Simulation summary

[HSE] NaICl6 (R-3): mean atomic volume = 29.6 Å3/atom